First-principles data

Formula; System; Theory; Remark; Result
Cl/W(110) at a coverage of 10.6 atoms/nm²; recoil ejection of Cl from the surface, Cl recoil perpendicular to and away from the surface, outermost site, 1 Cl–W surface bond, cell area 0.85 nm², 0 K; r2SCAN molecular dynamics; "this method missed its lab check on differences between elements' cohesive energies; the fragment may still share charge with the slab where its flight was stopped"; "threshold recoil energy 3.59 eV; ratio of the threshold recoil energy to the frozen-atom removal energy 1.00"
Si(111), with one CH3 on each top Si atom; recoil ejection of H from the surface, kick along the outward normal to the H atom, which has 1 H-C bond to the surface and is outermost, 1.15 nm² cell at 0 K; r2SCAN molecular dynamics; this method missed its lab check on differences between elements' cohesive energies; "threshold recoil energy 5.13 eV; ratio of the threshold recoil energy to the frozen-atom removal energy 1.11"
hydroxylated monoclinic ZrO2(-111), with 4.5 bridging OH per nm²; recoil ejection of OH from the surface, whole OH group kicked along the outward surface normal, 2 O–Zr bonds to the surface, group's O atom 0.39 Å below the topmost atom, 1.33 nm² cell, 0 K; r2SCAN molecular dynamics; "not checked against measurements; the fragment may still share charge with the slab where its flight was stopped; the threshold for a recoil of one of its atoms alone could be quite different"; "threshold recoil energy 6.41 eV; ratio of the threshold recoil energy to the frozen-atom removal energy 1.14"
H/Ru(0001) at a coverage of 5.3 atoms/nm²; recoil ejection of H from the surface, H recoil perpendicular to and away from the surface, outermost site, 3 H–Ru surface bonds, cell area 0.76 nm², 0 K; r2SCAN molecular dynamics; this method missed its lab check on differences between elements' cohesive energies; "threshold recoil energy 2.96 eV; ratio of the threshold recoil energy to the frozen-atom removal energy 1.01"
Cl/Al(111) at a coverage of 4.8 atoms/nm²; recoil ejection of Cl from the surface, Cl recoil perpendicular to and away from the surface, outermost site, 1 Cl–Al surface bond, cell area 0.83 nm², 0 K; r2SCAN molecular dynamics; this method missed its lab check on differences between elements' cohesive energies; "threshold recoil energy 6.35 eV; ratio of the threshold recoil energy to the frozen-atom removal energy 1.25"
clean TiN(100) surface after addition of 16.8 F/nm²; recoil ejection of F from the surface, F recoil perpendicular to and away from the surface, outermost site, 1 F–Ti surface bond, cell area 0.71 nm², 0 K; r2SCAN molecular dynamics; "not checked against measurements; the fragment may still share charge with the slab where its flight was stopped"; "threshold recoil energy 5.81 eV; ratio of the threshold recoil energy to the frozen-atom removal energy 1.04"
β-Si3N4(0001) covered with OH (6.0 nm⁻²) and NH (6.0 nm⁻²); recoil ejection of OH from the surface, kick along the outward normal to the group OH as a whole, which has 1 O-Si bond to the surface and whose O is outermost, 1.50 nm² cell at 0 K; r2SCAN molecular dynamics; "not checked against measurements; the threshold for a recoil of one of its atoms alone could be quite different"; "threshold recoil energy 6.83 eV; ratio of the threshold recoil energy to the frozen-atom removal energy 1.15"
bare rutile SnO2(110); recoil ejection of O from the surface, O recoil perpendicular to and away from the surface, outermost site, 2 O–Sn surface bonds, cell area 1.29 nm², 0 K; r2SCAN molecular dynamics; "not checked against measurements; not converged with the k-mesh"; "threshold recoil energy 5.91 eV; ratio of the threshold recoil energy to the frozen-atom removal energy 1.07"
bare rutile GeO2(110); recoil ejection of O from the surface, O recoil perpendicular to and away from the surface, outermost site, 2 O–Ge surface bonds, cell area 1.07 nm², 0 K; r2SCAN molecular dynamics; not checked against measurements; "threshold recoil energy 7.09 eV; ratio of the threshold recoil energy to the frozen-atom removal energy 1.09"
bare GaP(110); recoil ejection of P from the surface, kick along the outward normal to the P atom, which has 3 P-Ga bonds to the surface and lies 0.01 Å below the highest atom, 1.25 nm² cell at 0 K; r2SCAN molecular dynamics; not checked against measurements; "threshold recoil energy 7.73 eV; ratio of the threshold recoil energy to the frozen-atom removal energy 1.24"
Ge(111):Cl (1 Cl on each outermost Ge); recoil ejection of Cl from the surface, Cl recoil perpendicular to and away from the surface, outermost site, 1 Cl–Ge surface bond, cell area 1.25 nm², 0 K; r2SCAN molecular dynamics; this method missed its lab check on differences between elements' cohesive energies; "threshold recoil energy 3.89 eV; ratio of the threshold recoil energy to the frozen-atom removal energy 1.11"
amorphous SiO2 with 4.1 Si-CH3 per nm²; recoil ejection of Si(CH3)2 from the surface, whole Si(CH3)2 group kicked along the outward surface normal, 2 Si–O bonds to the surface, group's Si atom 2.64 Å below the topmost atom, 1.45 nm² cell, 0 K; r2SCAN molecular dynamics; "not checked against measurements; a learned potential made the glass; the threshold for a recoil of one of its atoms alone could be quite different"; threshold recoil energy (at which the Si leaves as SiO(CH3)2) 15.4 eV